Task: estimate the DFT-HSE06 result for the tetragonal P42/nmc phase of ZrO2 with Sn on 3.12% of the cation sublattice and charge-uncompensated vacancies on 1.56% of the O sublattice (stress-free, one quasi-random Zr31SnO63 cell) (remark: not checked against measurements).
Answer: average ion-clamped dielectric constant ε_∞ 4.81

Q: What does r²SCAN+rVV10 give for La,Al-codoped polar orthorhombic (Pca2_1) Hf0.5Zr0.5O2 with La on 3.12% and Al on 3.12% of the cation sites and compensating vacancies on 1.56% of the O sites (stress-free, one quasi-random Hf15Zr15LaAlO63 cell) (remark: not checked against measurements)?
A: The average ion-clamped dielectric constant ε_∞ is 4.86.

Task: estimate the DFT (LDA) result for Sc,F-codoped t-ZrO2 (P42/nmc) with 12.5% Sc on the cation sublattice and 6.25% F on the anion sublattice (stress-free, one quasi-random Zr28Sc4O60F4 cell) (remark: not checked against measurements).
Answer: average ion-clamped dielectric constant ε_∞ 5.36

Q: What does DFT-r2SCAN give for Ba-doped, O-deficient tetragonal ZrO2 (P42/nmc) with Ba on 6.25% of cation sites and compensating vacancies on 3.12% of O sites (clamped to the polar phase's (111) plane at -2% biaxial strain, in its own lowest orientation, one quasi-random Zr30Ba2O62 cell) (remark: not checked against measurements; the tetragonal cell is distorted, and is tetragonal only on average)?
A: The average ion-clamped dielectric constant ε_∞ is 4.95.

Task: estimate the DFT-HSE06 result for polar orthorhombic (Pca21) ZrO2 with Sc on 9.38% of the cation sites and V on 9.38% of the cation sites (stress-free, one quasi-random Zr26Sc3V3O64 cell) (remark: not checked against measurements).
Answer: average ion-clamped dielectric constant ε_∞ 4.77

Q: What does DFT-HSE06 give for (Al,Sc):ZrO2, tetragonal P42/nmc, 3.12% Al plus 3.12% Sc cation-site substitution with compensating vacancies on 1.56% of O sites (stress-free, one quasi-random Zr30AlScO63 cell) (remark: not checked against measurements)?
A: The average ion-clamped dielectric constant ε_∞ is 4.66.

Task: estimate the DFT (LDA) result for t-phase HfO2 (space group P42/nmc) with 6.25 cation% Al and 6.25 cation% P (stress-free, one quasi-random Hf28Al2P2O64 cell) (remark: not checked against measurements; the tetragonal cell is distorted, and is tetragonal only on average).
Answer: average ion-clamped dielectric constant ε_∞ 4.92

Task: estimate the DFT-r2SCAN result for polar orthorhombic (Pca21) ZrO2 with Al on 3.12% of the cation sites, Gd on 3.12% of the cation sites and compensating vacancies on 1.56% of the O sites (stress-free, one quasi-random Zr30AlGdO63 cell) (remark: not checked against measurements).
Answer: average ion-clamped dielectric constant ε_∞ 4.91

Task: estimate the r²SCAN+rVV10 result for polar orthorhombic (Pca21) HfO2 with Nb on 6.25% of the cation sites and N on 3.12% of the anion sites (stress-free, one quasi-random Hf30Nb2O62N2 cell) (remark: not checked against measurements).
Answer: average ion-clamped dielectric constant ε_∞ 4.95

Task: estimate the DFT-r2SCAN result for O-deficient, Sc-doped monoclinic Hf0.5Zr0.5O2 (P21/c), 6.25% of cation sites holding Sc and 1.56% of O sites empty for charge neutrality (stress-free, one quasi-random Hf15Zr15Sc2O63 cell) (remark: not checked against measurements).
Answer: average ion-clamped dielectric constant ε_∞ 4.66

Task: estimate the DFT-PBEsol result for tetragonal (P42/nmc) HfO2 with Sc on 6.25% of the cation sites and F on 3.12% of the anion sites (stress-free, one quasi-random Hf30Sc2O62F2 cell) (remark: not checked against measurements).
Answer: average ion-clamped dielectric constant ε_∞ 5.08

Task: estimate the DFT (LDA) result for (Sc, Nb) co-doped monoclinic ZrO2 (P21/c) with 3.12% Sc and 3.12% Nb on the cation sites (stress-free, one quasi-random Zr30ScNbO64 cell) (remark: not checked against measurements).
Answer: average ion-clamped dielectric constant ε_∞ 5.35

Q: What does DFT-PBEsol give for monoclinic (P21/c) ZrO2 with Nd on 18.8% of the cation sites and compensating vacancies on 4.69% of the O sites (stress-free, one quasi-random Zr26Nd6O61 cell) (remark: not checked against measurements)?
A: The average ion-clamped dielectric constant ε_∞ is 5.08.

Task: estimate the DFT-r2SCAN result for polar orthorhombic (Pca21) ZrO2 with Ba on 3.12% of the cation sites and Ta on 6.25% of the cation sites (stress-free, one quasi-random Zr29Ta2BaO64 cell) (remark: not checked against measurements).
Answer: average ion-clamped dielectric constant ε_∞ 5.06

Q: What does DFT (LDA) give for O-deficient, Sr-doped monoclinic Hf0.75Zr0.25O2 (P21/c), 6.25% of cation sites holding Sr and 3.12% of O sites empty for charge neutrality (stress-free, one quasi-random Hf23Zr7Sr2O62 cell) (remark: not checked against measurements)?
A: The average ion-clamped dielectric constant ε_∞ is 4.95.

Task: estimate the r²SCAN+rVV10 result for monoclinic (P21/c) HfO2 with Yb on 6.25% of the cation sites and compensating vacancies on 1.56% of the O sites (stress-free, one quasi-random Hf30Yb2O63 cell) (remark: not checked against measurements).
Answer: average ion-clamped dielectric constant ε_∞ 4.52

Task: estimate the DFT-PBEsol result for Y,Ta-codoped polar orthorhombic HfO2 (Pca2₁) with 12.5% Y and 12.5% Ta on the cation sites (stress-free, one quasi-random Hf24Y4Ta4O64 cell) (remark: not checked against measurements).
Answer: average ion-clamped dielectric constant ε_∞ 5.19

Q: What does DFT-PBEsol give for Y-doped, O-deficient tetragonal HfO2 (P42/nmc) with Y on 12.5% of cation sites and compensating vacancies on 3.12% of O sites (clamped to the polar phase's (001) plane at 0% biaxial strain, in its own lowest orientation, one quasi-random Hf28Y4O62 cell) (remark: not checked against measurements; the tetragonal cell is distorted, and is tetragonal only on average)?
A: The average ion-clamped dielectric constant ε_∞ is 4.96.

Q: What does DFT (LDA) give for Ga,V-codoped polar orthorhombic Hf0.5Zr0.5O2 (Pca2₁) with 9.38% Ga and 9.38% V on the cation sites (stress-free, one quasi-random Hf13Zr13Ga3V3O64 cell) (remark: not checked against measurements)?
A: The average ion-clamped dielectric constant ε_∞ is 5.72.

Task: estimate the DFT-r2SCAN result for O-deficient, Zn-doped monoclinic ZrO2 (P21/c), 6.25% of cation sites holding Zn and 3.12% of O sites empty for charge neutrality (stress-free, one quasi-random Zr30Zn2O62 cell) (remark: not checked against measurements).
Answer: average ion-clamped dielectric constant ε_∞ 4.75

Task: estimate the r²SCAN+rVV10 result for Ba-doped, O-deficient tetragonal HfO2 (P42/nmc) with Ba on 3.12% of cation sites and compensating vacancies on 1.56% of O sites (clamped to the polar phase's (001) plane at -2% biaxial strain, in its own lowest orientation, one quasi-random Hf31BaO63 cell) (remark: not checked against measurements; the tetragonal cell is distorted, and is tetragonal only on average).
Answer: average ion-clamped dielectric constant ε_∞ 4.75

Task: estimate the DFT (LDA) result for tetragonal (P42/nmc) ZrO2 with Y on 6.25% of the cation sites and Ta on 6.25% of the cation sites (stress-free, one quasi-random Zr28Y2Ta2O64 cell) (remark: not checked against measurements).
Answer: average ion-clamped dielectric constant ε_∞ 5.56

Q: What does DFT-HSE06 give for the tetragonal P42/nmc phase of ZrO2 with Sn on 3.12% of the cation sublattice and charge-uncompensated vacancies on 3.12% of the O sublattice (stress-free, one quasi-random Zr31SnO62 cell) (remark: not checked against measurements)?
A: The average ion-clamped dielectric constant ε_∞ is 5.03.

Task: estimate the DFT-r2SCAN result for Hf0.5Zr0.5O2 (T phase, P42/nmc symmetry) (clamped to the polar phase's (011) plane at -1% biaxial strain, in its own lowest orientation, one quasi-random Hf16Zr16O64 cell) (remark: not checked against measurements).
Answer: average ion-clamped dielectric constant ε_∞ 4.91

Task: estimate the DFT-PBEsol result for Y-doped, O-deficient tetragonal ZrO2 (P42/nmc) with Y on 12.5% of cation sites and compensating vacancies on 3.12% of O sites (clamped to the polar phase's (111) plane at 0% biaxial strain, in its own lowest orientation, one quasi-random Zr28Y4O62 cell) (remark: not checked against measurements; the tetragonal cell is distorted, and is tetragonal only on average).
Answer: average ion-clamped dielectric constant ε_∞ 5.37

Q: What does DFT-r2SCAN give for tetragonal (P42/nmc) HfO2 with Sr on 3.12% of the cation sites and compensating vacancies on 1.56% of the O sites (clamped to the polar phase's (111) plane at +1% biaxial strain, in its own lowest orientation, one quasi-random Hf31SrO63 cell) (remark: not checked against measurements; the tetragonal cell is distorted, and is tetragonal only on average)?
A: The average ion-clamped dielectric constant ε_∞ is 4.65.

Q: What does r²SCAN+rVV10 give for O-deficient, Er-doped monoclinic ZrO2 (P21/c), 6.25% of cation sites holding Er and 1.56% of O sites empty for charge neutrality (stress-free, one quasi-random Zr30Er2O63 cell) (remark: not checked against measurements)?
A: The average ion-clamped dielectric constant ε_∞ is 4.79.

Q: What does r²SCAN+rVV10 give for tetragonal P42/nmc HfO2 with Si substituting 6.25% of the cations (clamped to the polar phase's (001) plane at +1% biaxial strain, in its own lowest orientation, one quasi-random Hf30Si2O64 cell) (remark: not checked against measurements; the tetragonal cell is distorted, and is tetragonal only on average)?
A: The average ion-clamped dielectric constant ε_∞ is 4.58.

Task: estimate the r²SCAN+rVV10 result for samarium-doped HfO2 in the polar Pca2_1 phase, Sm on 18.8% of cation sites with compensating V_O on 4.69% of O sites (stress-free, one quasi-random Hf26Sm6O61 cell) (remark: not checked against measurements; the polar phase is strongly distorted).
Answer: average ion-clamped dielectric constant ε_∞ 4.60

Q: What does DFT-PBEsol give for La-doped, O-deficient tetragonal Hf0.5Zr0.5O2 (P42/nmc) with La on 12.5% of cation sites and compensating vacancies on 3.12% of O sites (clamped to the polar phase's (111) plane at 0% biaxial strain, in its own lowest orientation, one quasi-random Hf14Zr14La4O62 cell) (remark: not checked against measurements; the tetragonal cell is distorted, and is tetragonal only on average)?
A: The average ion-clamped dielectric constant ε_∞ is 5.26.

Task: estimate the r²SCAN+rVV10 result for t-phase HfO2 (space group P42/nmc) with 6.25 cation% Al and 6.25 cation% V (stress-free, one quasi-random Hf28Al2V2O64 cell) (remark: not checked against measurements; the tetragonal cell is distorted, and is tetragonal only on average).
Answer: average ion-clamped dielectric constant ε_∞ 4.76

Task: estimate the DFT-HSE06 result for La,F-codoped t-ZrO2 (P42/nmc) with 12.5% La on the cation sublattice and 6.25% F on the anion sublattice (stress-free, one quasi-random Zr28La4O60F4 cell) (remark: not checked against measurements; the tetragonal cell is distorted, and is tetragonal only on average).
Answer: average ion-clamped dielectric constant ε_∞ 4.52